Calculated properties

r2SCAN gives the bcc-Mo Σ11[11̄0](332) STGB with Mg impurities (substituting for Mo, 4.3 solute atoms per nm²) (remark: the solute changed the boundary's structure) a shortest magnesium-molybdenum distance of 2.76 angstrom, a Q_Bader of solute Mg of 1.56 e and a change in grain boundary normal expansion with respect to the clean boundary of 0.06 angstrom.